crystal, space group, case, functional, remark, result
NaCl-type gadolinium monosulfide, -, "neutral S(i), in the gadolinium-rich limit, using a cell of 32 atoms", PET-OMat-S (machine-learned potential), not the ground state, defect formation energy 5.86 eV
MgFeClBr3, -, ultrathin sheet, LAK, -, net magnetization 0.67 μ_B/atom
zirconium titanate (ZrTiO4), P2_1/m, "(010)-oriented surface, 7.7 Å thick layer", r2SCAN, -, CBM depth below vacuum 3.47 eV
HfZrN2, P4/mmm, -, r2SCAN, -, mean density of states in a window of roughly ±0.4 eV centred on E_F 0.305 states/eV per atom; polycrystalline shear modulus in the Voigt-Reuss-Hill approximation 165.9 GPa; Hill Young's modulus E_H 414.9 GPa; formation energy referenced to the Fm-3m phases of ZrN and HfN 4.533 meV/atom; Poisson's ratio ν_H in the Hill approximation 0.250; longitudinal acoustic velocity (polycrystalline average) 6.888 km s⁻¹